We ran HSE06 on r2SCAN geometries on an O atom (bonded to 2 In and 1 Ga; 2.90 Å from the defect) at interstitial H (charge -1; as H on metal; nearest metals Zn at 1.7 Å, Zn at 1.8 Å, In at 3.0 Å, Ga at 3.0 Å and In at 3.2 Å) in non-crystalline In–Ga–Zn oxide with [In]:[Ga]:[Zn] = 2:1:2 (remark: such values missed their lab check; a learned potential made the glass; usually not the lowest form at this charge) and found that its ¹⁷O C_Q is 4.93 MHz. We ran LAK on r2SCAN geometries on an O atom (bonded to 1 In and 2 Ga; 1.65 Å from the defect) at interstitial H (charge +1; as a hydroxyl; nearest metals Ga at 2.3 Å, Ga at 2.5 Å, Ga at 2.6 Å, In at 2.8 Å and In at 2.9 Å) in amorphous indium-gallium oxide (1:2 In:Ga) (remark: such values missed their lab check; a learned potential made the glass; the sign means little, as η is near 1) and found that its ¹⁷O C_Q is 3.21 MHz. We ran LAK on r2SCAN geometries on an O atom (bonded to 4 Ga; 2.64 Å from the defect) at interstitial H (charge -1; as H on metal; nearest metals Ga at 1.6 Å, Ga at 1.9 Å, Ga at 2.9 Å, Ga at 3.0 Å and Ga at 3.4 Å) in am-Ga2O3 (remark: such values missed their lab check; a learned potential made the glass; usually not the lowest form at this charge; includes a lasting rearrangement of the glass; the sign means little, as η is near 1) and found that its ¹⁷O C_Q is 1.79 MHz. We ran LAK on r2SCAN geometries on an O atom (bonded to 2 Ga and 1 Zn; 3.53 Å from the defect) at an O vacancy (charge +2; the missing O was bonded to 3 In and 1 Zn; nearest metals In at 2.2 Å, In at 2.4 Å, In at 2.4 Å, Zn at 2.9 Å and Ga at 3.5 Å) in non-crystalline In–Ga–Zn oxide with [In]:[Ga]:[Zn] = 2:1:1 (remark: such values missed their lab check; a learned potential made the glass; includes a lasting rearrangement of the glass) and found that its ¹⁷O C_Q is -4.77 MHz. When an O atom (bonded to 2 In and 1 Zn; to 3 In and 1 Zn without the defect; 3.12 Å from the defect) at interstitial H (charge +1; as a hydroxyl; nearest metals In at 2.5 Å, In at 2.6 Å, Zn at 2.7 Å, In at 2.8 Å and Zn at 2.9 Å) in amorphous In-Zn oxide (In:Zn = 2:1) is calculated with HSE06 on r2SCAN geometries (remark: such values missed their lab check; a learned potential made the glass), the ¹⁷O C_Q is 2.94 MHz. We ran HSE06 on r2SCAN geometries on an O atom (bonded to 1 Ga and 3 Zn; 2.74 Å from the defect) at an O vacancy holding two H (charge 0; as two H on metals; the missing O was bonded to 2 Ga and 2 Zn; nearest metals Ga at 2.2 Å, Ga at 2.4 Å, Zn at 2.5 Å, Zn at 2.6 Å and Ga at 3.6 Å) in amorphous gallium-zinc oxide (2:1 Ga:Zn) (remark: such values missed their lab check; a learned potential made the glass) and found that its ¹⁷O C_Q is -2.25 MHz. When an O atom (bonded to 3 In and 1 Ga; 3.78 Å from the defect) at an O vacancy holding two H (charge 0; as two H on metals; the missing O was bonded to 3 In and 1 Ga; nearest metals In at 2.1 Å, Ga at 2.2 Å, In at 2.3 Å, In at 2.4 Å and In at 3.3 Å) in amorphous indium-gallium oxide (3:1 In:Ga) is calculated with r²SCAN (remark: such values missed their lab check; a learned potential made the glass), the ¹⁷O C_Q is 1.74 MHz and the η (EFG) is 0.55. We ran r²SCAN on an O atom (bonded to 2 In and 1 Ga; 2.53 Å from the defect) at interstitial H (charge -1; as a hydroxyl; nearest metals Ga at 2.4 Å, In at 2.7 Å, In at 2.8 Å, Ga at 2.8 Å and In at 3.0 Å) in amorphous indium-gallium oxide (2:1 In:Ga) (remark: such values missed their lab check; a learned potential made the glass; it may ionize in a larger cell; metals trap two of the electrons, and in HSE06 such forms are almost never as stable as charge +1) and found that its ¹⁷O C_Q is 5.91 MHz and its η (EFG) is 0.28. When an O atom (bonded to 1 In and 2 Zn; 3.83 Å from the defect) at interstitial H (charge +1; as a hydroxyl; nearest metals Zn at 2.5 Å, Zn at 2.5 Å, Zn at 2.7 Å, Zn at 2.7 Å and In at 2.8 Å) in amorphous indium-zinc oxide (1:2 In:Zn) is calculated with LAK on r2SCAN geometries (remark: such values missed their lab check; a learned potential made the glass), the ¹⁷O C_Q is 4.05 MHz. When an O atom (bonded to 4 In; 3.56 Å from the defect) at an O vacancy (charge 0; the missing O was bonded to 1 In and 2 Ga; nearest metals In at 1.5 Å, Ga at 1.6 Å, Ga at 2.4 Å, Zn at 2.7 Å and In at 3.4 Å) in non-crystalline In–Ga–Zn oxide with [In]:[Ga]:[Zn] = 3:1:1 is calculated with HSE06 on r2SCAN geometries (remark: such values missed their lab check; a learned potential made the glass), the ¹⁷O C_Q is 1.40 MHz. We ran r²SCAN on an O atom (bonded to 2 Ga and 2 Zn; to 2 Ga and 1 Zn without the defect; 3.39 Å from the defect) at an O vacancy holding one H (charge -1; as H on metal; the missing O was bonded to 2 Ga and 2 Zn; nearest metals Zn at 1.3 Å, Ga at 1.9 Å, Ga at 2.4 Å, Zn at 2.5 Å and Zn at 2.9 Å) in non-crystalline In–Ga–Zn oxide with [In]:[Ga]:[Zn] = 1:1:4 (remark: such values missed their lab check; a learned potential made the glass; metals trap two of the electrons, and in HSE06 such forms are almost never as stable as charge +1; the sign means little, as η is near 1) and found that its ¹⁷O C_Q is 3.49 MHz and its η (EFG) is 0.99. When an O atom (neighbours Zn at 1.90 Å (which has 3 O), Zn at 1.97 Å (4 O), Zn at 2.02 Å (4 O), Zn at 2.05 Å (4 O); 2.74 Å from the defect) at an O vacancy (charge +2; the missing O was bonded to 1 Ga and 3 Zn; nearest metals Zn at 2.3 Å, Zn at 2.5 Å, Zn at 2.6 Å, Ga at 2.8 Å and Zn at 3.2 Å) in non-crystalline In–Ga–Zn oxide with [In]:[Ga]:[Zn] = 1:3:6 is calculated with LAK on r2SCAN geometries (remark: such values missed their lab check; a learned potential made the glass; includes a lasting rearrangement of the glass), the ¹⁷O C_Q is 3.44 MHz and the η (EFG) is 0.23. We ran r2SCAN with semicore states on an O atom (bonded to 2 In and 1 Zn at 1.97 to 2.15 Å) in non-crystalline In–Ga–Zn oxide with [In]:[Ga]:[Zn] = 2:1:3 (defect-free quenched configuration #4) (remark: such values missed their lab check; a learned potential made the glass) and found that its ¹⁷O C_Q is 3.01 MHz. When an O atom (bonded to 1 Ga and 3 Zn; 3.41 Å from the defect) at interstitial H (charge -1; as H on metal; nearest metals Zn at 1.7 Å, Zn at 1.7 Å, Zn at 3.2 Å, Ga at 3.3 Å and Ga at 3.3 Å) in amorphous Ga-Zn oxide (Ga:Zn = 1:1) is calculated with LAK on r2SCAN geometries (remark: such values missed their lab check; a learned potential made the glass; usually not the lowest form at this charge), the ¹⁷O C_Q is -2.48 MHz. We ran HSE06 on r2SCAN geometries on an O atom (bonded to 1 In and 2 Ga; 3.74 Å from the defect) at interstitial H (charge +1; as a hydroxyl; nearest metals Ga at 2.4 Å, Ga at 2.5 Å, Ga at 2.6 Å, In at 2.8 Å and Ga at 2.8 Å) in amorphous indium-gallium oxide (1:5 In:Ga) (remark: such values missed their lab check; a learned potential made the glass) and found that its ¹⁷O C_Q is 5.29 MHz. When an O atom (bonded to 3 Ga and 1 Zn at 1.91 to 2.08 Å) in non-crystalline In–Ga–Zn oxide with [In]:[Ga]:[Zn] = 1:2:1 (defect-free quenched configuration #5) is calculated with LAK on r2SCAN geometries (remark: such values missed their lab check; a learned potential made the glass), the ¹⁷O C_Q is -2.04 MHz. When an O atom (bonded to 1 In and 2 Zn; to 1 In and 3 Zn without the defect; 1.50 Å from the defect) at an O vacancy holding two H (charge +2; as one H on metal and a hydroxyl; the missing O was bonded to 4 Zn; nearest metals Zn at 1.7 Å, Zn at 2.0 Å, Zn at 2.2 Å, Zn at 2.6 Å and In at 3.1 Å) in amorphous indium-zinc oxide (1:5 In:Zn) is calculated with r²SCAN (remark: such values missed their lab check; a learned potential made the glass; includes a lasting rearrangement of the glass), the ¹⁷O C_Q is 2.24 MHz and the η (EFG) is 0.49. When an O atom (bonded to 1 In, 1 Ga and 1 Zn; 3.19 Å from the defect) at an O vacancy holding one H (charge -1; as H on metal; the missing O was bonded to 2 In, 1 Ga and 1 Zn; nearest metals Ga at 2.1 Å, In at 2.2 Å, Zn at 2.2 Å, In at 2.4 Å and Zn at 3.2 Å) in non-crystalline In–Ga–Zn oxide with [In]:[Ga]:[Zn] = 1:3:2 is calculated with HSE06 on r2SCAN geometries (remark: such values missed their lab check; a learned potential made the glass; it may ionize in a larger cell; metals trap two of the electrons, and in HSE06 such forms are almost never as stable as charge +1), the ¹⁷O C_Q is 4.18 MHz. We ran HSE06 on r2SCAN geometries on an O atom (bonded to 2 In and 2 Zn; to 3 In and 1 Zn without the defect; 2.53 Å from the defect) at an O vacancy with one H 3.3 Å away (charge -1; as H on metal; the missing O was bonded to 3 In and 1 Zn; the metals nearest to the vacant site are In at 1.7 Å, In at 2.1 Å, In at 2.5 Å, In at 2.7 Å and Zn at 3.7 Å) in non-crystalline In–Ga–Zn oxide with [In]:[Ga]:[Zn] = 3:1:2 (remark: such values missed their lab check; a learned potential made the glass; it may ionize in a larger cell; metals trap two of the electrons, and in HSE06 such forms are almost never as stable as charge +1) and found that its ¹⁷O C_Q is 2.90 MHz. We ran HSE06 on r2SCAN geometries on an O atom (bonded to 3 In; to 4 In without the defect; 3.56 Å from the defect) at interstitial H (charge -1; as a hydroxyl; nearest metals In at 2.5 Å, In at 2.6 Å, In at 2.8 Å, In at 2.9 Å and In at 3.3 Å) in am-In2O3 (remark: such values missed their lab check; a learned potential made the glass; it may ionize in a larger cell; metals trap two of the electrons, and in HSE06 such forms are almost never as stable as charge +1) and found that its ¹⁷O C_Q is 3.92 MHz. When an O atom (bonded to 1 In and 2 Ga; 2.89 Å from the defect) at interstitial H (charge -1; as H on metal; nearest metals In at 1.9 Å, In at 2.1 Å, Ga at 2.8 Å, In at 3.0 Å and Ga at 3.0 Å) in non-crystalline In–Ga–Zn oxide with [In]:[Ga]:[Zn] = 1:4:1 is calculated with HSE06 on r2SCAN geometries (remark: such values missed their lab check; a learned potential made the glass; usually not the lowest form at this charge), the ¹⁷O C_Q is 5.29 MHz. When an O atom (bonded to 2 In and 2 Zn at 1.96 to 2.20 Å) in amorphous InGaZnO4 cooled from the melt at 3 K/ps (defect-free quenched configuration #6) is calculated with r2SCAN with semicore states (remark: such values missed their lab check; a learned potential made the glass), the ¹⁷O C_Q is 3.51 MHz. When an O atom (bonded to 1 In, 1 Ga and 2 Zn; 2.82 Å from the defect) at an O vacancy (charge +2; the missing O was bonded to 1 In, 1 Ga and 2 Zn; nearest metals Ga at 2.3 Å, Zn at 2.3 Å, Zn at 2.5 Å, In at 2.6 Å and Zn at 3.1 Å) in non-crystalline In–Ga–Zn oxide with [In]:[Ga]:[Zn] = 3:2:1 is calculated with HSE06 on r2SCAN geometries (remark: such values missed their lab check; a learned potential made the glass), the ¹⁷O C_Q is -2.67 MHz. When an O atom (bonded to 4 Zn; 3.29 Å from the defect) at an O vacancy holding one H (charge +1; as H on metal; the missing O was bonded to 2 In and 2 Zn; nearest metals Zn at 1.9 Å, Zn at 2.2 Å, In at 2.4 Å, In at 2.4 Å and Zn at 3.1 Å) in amorphous In-Zn oxide (In:Zn = 1:3) is calculated with LAK on r2SCAN geometries (remark: such values missed their lab check; a learned potential made the glass), the ¹⁷O C_Q is -2.48 MHz.